(2×1)-reconstructed Si(100) surface with each dimer atom capped by a single H, etch step (*Si)2(*SiH)SiH + I(g) → (*Si)2(*SiH)Si• + HI(g) (I• taking H), lateral cell size: 1.18 nm² / HSE06-D3(BJ)//r2SCAN+rVV10 (remark: not checked against measurements; without the halogen atom's spin-orbit coupling) / reaction energy ΔE_r (free reactants → free products) 0.04 eV
amorphous SiO2 with 4.1 OH/nm², reaction O-H* + AlMe2(OiPr) → O-AlMe2* + iPrOH (AlMe2(OiPr) = isopropoxodimethylaluminium), 1.45 nm² periodic slab model / ωB97M-V//r2SCAN+rVV10 with a CCSD(T) cluster correction (remark: not checked against measurements; one patch of a glass that a learned potential made; the slab has a lower form) / adsorbed-product state energy with respect to the isolated reactants -2.03 eV / net reaction energy with reactants and products at infinite separation -1.16 eV / by-product desorption energy 0.88 eV
Ru (0001), bare, reaction PhNMe2 → C8H10N* + H* (by C-H scission; PhNMe2 = N,N-dimethylaniline), 1.01 nm² periodic slab model / optB88-vdW//r2SCAN+rVV10 (remark: not checked against measurements) / adsorbed-product state energy with respect to the isolated reactants -2.95 eV
Si2H6* dissociation to SiH3SiH2* + H* on F/Ir(111) with 13.6 F atoms/nm², periodic surface cell of 1.03 square nanometres / r2SCAN+rVV10//rev-vdW-DF2 (remark: not checked against measurements; an adsorbed state may be short-lived; it may split as it lands) / reaction energy with each species adsorbed separately -0.16 eV
β-Si3N4(0001) with 6.0 OH and 6.0 NH per nm², reaction [C4H12NSi]* + Ru(tmm)(CO)3 → [C4H12NSi]Ru(tmm)(CO)2* + CO (Ru(tmm)(CO)3 = tricarbonyl(trimethylenemethane)ruthenium) at a full inhibitor layer of bis(dimethylamino)dimethylsilane (bound by SiMe2(NMe2)2 + H* → SiC4H12N* + C2H7N; 2.0 per nm²), less one molecule per cell,, 1.50 nm² cell / ωB97M-V//r2SCAN+rVV10 (remark: not checked against measurements; the slab has a lower form) / adsorbed-product state energy with respect to the isolated reactants 0.72 eV / net reaction energy with reactants and products at infinite separation 0.73 eV
the reaction SiCl3CH2CHCH2* → CH2CHCH2* + SiCl3* on Si-terminated IrSi(011) (axes b < a < c) / optB88-vdW//rev-vdW-DF2 (remark: not checked against measurements) / reaction energy with each species adsorbed separately -1.05 eV
bare WC(0001), ending in W, reaction MoCl5 → MoCl4* + Cl* at a full inhibitor layer of aniline (bound by aniline → C6H6N* + ½ H2; 3.4 per nm²), 0.88 nm² periodic slab model / r2SCAN+rVV10 (remark: not checked against measurements; other bonds change too) / adsorbed-product state energy with respect to the isolated reactants -4.55 eV
clean C54-TiSi2(001), reaction [C4H9O3P]H* + MoCl5 → [C4H9O3P]MoCl4* + HCl at a full inhibitor layer of butylphosphonic acid (bound by BuPO3H2 → PC4H10O3* + H*; 3.8 per nm²), 1.57 nm² periodic slab model / optB88-vdW//r2SCAN+rVV10 (remark: not checked against measurements; the separated products may be too high; the slab has a lower form) / net reaction energy with reactants and products at infinite separation -0.01 eV
amorphous Al2O3 with 7.2 OH/nm², reaction O-H* + MoO2Cl2 → O-MoO2Cl* + HCl at a full inhibitor layer of butyltrihydroxysilane (bound by Si(nBu)(OH)3 + OH* → SiC4H11O3* + H2O; 3.6 per nm²), 1.11 nm² periodic slab model / HSE06-D3(BJ)//r2SCAN+rVV10 (remark: not checked against measurements; one patch of a glass that a learned potential made; the separated products may be too high; the slab has a lower form) / net reaction energy with reactants and products at infinite separation -0.09 eV
the reaction MoI2* → MoI* + I* on Mo(111) / rev-vdW-DF2 (remark: this method puts whole depositions too far uphill) / reaction energy with each species adsorbed separately -0.02 eV
amorphous HfO2 with 6.7 OH per nm², reaction OH* + benzotriazole → C6H4N3* + H2O, 1.19 nm² cell / ωB97M-V//r2SCAN+rVV10 (remark: not checked against measurements; one patch of a glass that a learned potential made; other bonds change too) / adsorbed-product state energy with respect to the isolated reactants -1.13 eV / net reaction energy with reactants and products at infinite separation 0.67 eV / by-product desorption energy 1.81 eV
amorphous WO3 with an OH density of 4.1 nm⁻², as a model of native W oxide, reaction O-H* + Mo(NtBu)2(NMe2)2 → O-Mo(NtBu)2(NMe2)* + HNMe2 (Mo(NtBu)2(NMe2)2 = bis(tert-butylimido)bis(dimethylamido)molybdenum), 1.46 nm² periodic slab model / r2SCAN+rVV10 (remark: not checked against measurements; a structure isn't fully relaxed; one patch of a glass that a learned potential made; other bonds change too; the product isn't quite the equation's) / adsorbed-product state energy with respect to the isolated reactants -3.22 eV